Calculated properties

With r²SCAN, we obtain for the 193Ir Mössbauer resonance in Zr₆IrCu₅ (#65) an Ir isomer shift relative to Ir metal of 2.37 mm/s.
With r²SCAN, we obtain for Co₅B₁₆ (#51) (remark: metallic, and in good metals electrons carry most of the heat) a B/G of 1.47, a speed of sound (longitudinal) of 10.1 km s⁻¹, a transverse speed of sound of 6.01 km s⁻¹, an average sound velocity of 6.65 km s⁻¹, a θ_Debye of 1028 K and a κ_L,min of 3.3 W/(m K).
With r2SCAN+rVV10, we obtain for Cs₅SiAs₃ (#62) a hole effective mass along the b axis of 1.6 m₀, a hole mass along the a-axis of 5.0 m₀ and an effective mass of holes in the c direction of 7.2 m₀.
With r2SCAN shifted to the HSE06 gap, we obtain for CuF₃ (#182) a long-wavelength index of refraction of 2.04, an electronic contribution to the dielectric constant of 4.16, an index of refraction at 589 nm of 2.18, a Δn (long-wavelength limit) of 0.068, a birefringence at a wavelength of 589 nm of 0.089 and a reciprocal dispersive power of 9.4.
With r2SCAN shifted to the HSE06 gap, we obtain for ZrAs₂O₇ (#15) a long-wavelength index of refraction of 1.76, an electronic contribution to the dielectric constant of 3.11, an index of refraction at 589 nm of 1.79, a Δn (long-wavelength limit) of 0.040, a birefringence at a wavelength of 589 nm of 0.043 and a reciprocal dispersive power of 45.
With r²SCAN, we obtain for LaNb₂O₆ (#12) a CIELAB lightness L* of 43, a CIE a* of 2, a CIE 1976 b* coordinate of 7 and a chroma in the CIE L*a*b* colour space of 7.
Calculations on C₁₃H₁₂N₄O (#2) with r2SCAN+rVV10 yield a number of electrons in occupied 2p states per C atom of 2.7, a carbon 2p band centre (filled states only, valence band top at zero) of -5.12 eV, a number of electrons in occupied 1s states per H atom of 0.7, a hydrogen 1s band centre (filled states only, valence band top at zero) of -5.83 eV, a number of electrons in occupied 2p states per O atom of 4.6 and an oxygen 2p band centre (filled states only, valence band top at zero) of -3.31 eV.
With r2SCAN+rVV10, we obtain for AlCrS₃ (#36) a Cr quadrupolar coupling magnitude of 2.80 MHz and a highest NQR transition frequency for Cr of 1.45 MHz.
With r2SCAN+U, we obtain for Ag6NiF8 (R-3) a formation energy from the elements of -1.4 eV atom⁻¹.
Calculations on Ru₂InP (#59) with r²SCAN yield an In quadrupolar coupling magnitude of 282 MHz, a highest NQR transition frequency for In of 45.9 MHz, a V_zz(P) of -1.89 ×10²¹ V/m² and an asymmetry parameter η of the P EFG tensor of 0.75.
Calculations on La4IrAl (F-43m) with r²SCAN yield a net magnetization of 0.1 μB per atom.
Calculations on Mg₂ZnGa₃ (#8) with r²SCAN yield a Re ε_r at 633 nm wavelength of -3.6 and an imaginary part of the dielectric constant at a wavelength of 633 nm of 53.
Calculations on Ba₅Mg₄In₄ (#87) with r²SCAN yield a V_zz(Mg) of 0.94 ×10²¹ V/m², an asymmetry parameter η of the Mg EFG tensor of 0.09, a Mg quadrupolar coupling magnitude of 4.54 MHz, a highest NQR transition frequency for Mg of 1.36 MHz, a V_zz(In) of 5.59 ×10²¹ V/m² and an asymmetry parameter η of the In EFG tensor of 0.12.
Calculations on Na₃B₅O₉·H₂O (#29) with r2SCAN shifted to the HSE06 gap yield a RI at 589 nm (along a) of 1.55, a refractive index n_b at 589 nm of 1.55 and a refractive index along the c axis at 589 nm of 1.56.
Calculations on Ag₂VF₆ (#136) with r2SCAN+U shifted to the HSE06 gap yield an ordinary refractive index at 589 nm of 1.78 and a refractive index along the c axis at 589 nm of 1.72.
With r²SCAN, we obtain for Mg₆PdZn (#139) a shear modulus of elasticity of 26.3 GPa, an elastic modulus of 67.4 GPa, a Poisson's coefficient ν of 0.28, a ρ_calc of 3.42 g cm⁻³, a modulus of hydrostatic compression of 49.2 GPa and a universal anisotropic index of 4.9.